Computed values

formula & symmetry & case & method & remark & S at carrier concentration 1e+18 cm⁻³ and T = 300 K [μV/K] & S at carrier concentration 1e+19 cm⁻³ and T = 300 K [μV/K] & S at carrier concentration 1e+20 cm⁻³ and T = 300 K [μV/K] & S at carrier concentration 1e+21 cm⁻³ and T = 300 K [μV/K] \\
\hline
AsGaGeS & P3m1 & free holes & r2SCAN + spin-orbit coupling & The undoped crystal's own electrons and holes change the coefficient by 10 μV/K or more up to 10¹⁸ per cm³ at 900 K, and the second set's often at heavier doping and lower temperature too. Those values hang on the gap, and on giving electrons and holes the same relaxation time. r2SCAN usually makes a gap too narrow. HSE06 gives these bands a gap of 1.50 eV & 455 & 262 & 95 & 25 \\
YAlO3 & Pnma & holes & r2SCAN + spin-orbit coupling & - & 664 & 467 & 283 & 142 \\
RbLi(NH2)2 & Pnma & holes & r2SCAN + spin-orbit coupling & - & 673 & 475 & 279 & 96 \\
ordered Ge$_{0.125}$Si$_{0.875}$O$_{2}$ & P3$_{1}$21 & free holes & HSE06 + spin-orbit coupling & The holes are so heavy that they may hop rather than move in bands, which the calculation assumes & 745 & 547 & 350 & 166 \\